Simulation summary

Compound & Symmetry & Method & Remark & Result \\
\hline
ScPtPdCu & Pmmm & PET-OMat-S (machine-learned potential) & - & atomic volume 15.4 Å3/atom \\
La2PdCdSb2O2 & P-4m2 & MS-PBEl & doubtful: it includes the strain energy of another functional's geometry & formation energy from the elements -1.80 eV atom⁻¹ \\